Simulation summary

compound  symmetry  method  remark  result
Tl2SnCl6  Fm-3m, No. 225  MS2  doubtful  mh* (harmonic average over directions) 1.319 m_0
Mn2MoSeTe5  Cm, No. 8  PET-OMat-S (machine-learned potential)  doubtful: it includes the strain energy of another functional's geometry  formation energy per atom -0.15 eV/atom
WTi2Si3  Amm2, No. 38  DFT-LDA  doubtful: it includes the strain energy of another functional's geometry  formation energy per atom -0.43 eV/atom
tetragonal Heusler Rh2CoSb  -  HSE  -  formation energy per atom -0.61 eV/atom
LuGa2Al4P7  Imm2, No. 44  r²SCAN  -  volume per atom 21.5 Å³/atom
BaMgSbH  P4/nmm, No. 129  PBEsol+D3  -  formation energy per atom -0.85 eV/atom
La4PTe2O  P2/m, No. 10  GGA-PBEsol  -  formation energy per atom -1.84 eV/atom
CoNi5Al  I4mm, No. 107  PET-OMat-S (machine-learned potential)  -  shear modulus (VRH average) 86.52 GPa; Hill Young's modulus EH 224.8 GPa; elastic stiffness c11 306.1 GPa; elastic stiffness c12 90.30 GPa; elastic stiffness c13 160.9 GPa; elastic stiffness c33 241.5 GPa